According to hybrid DFT (HSE06), monoclinic SrBeP₄O₁₂ (C2) has a calculated energy band gap of 7.17 eV.

According to DFT (r2SCAN), Cs4LiNi3O8 (Amm2) (remark: the magnetic order is undecided) has a net magnetic moment μ of 0.00 Bohr magnetons per atom.

At the DFT (r2SCAN) level, NaGe2N3 (Imm2) shows an enthalpy of formation of -0.27 eV/atom.

According to r²SCAN+rVV10, CsMnWCl7 (P42/mmc) has a calculated energy band gap of 0.43 eV.